delafossite CuAlO2 (R-3m) was studied in r2SCAN+U, where its formation energy equals -2.4 eV/atom. ruthenium niobium oxide (RuNbO₄) (C2/m, #12) was studied in DFT (r2SCAN), where its formation energy equals -2.1 eV/atom. Within strained cells' levels (r2SCAN, without spin-orbit coupling), sodium zinc sulfide (Na₂ZnS₂) (Ibam, #72) is found to have an electrons' deformation potential of 3.1 eV. intermetallic YTi₂Fe₉ (P4/mbm, #127) was studied in DFT (r2SCAN), where its shear modulus equals 74 GPa and its Young's modulus equals 187 GPa.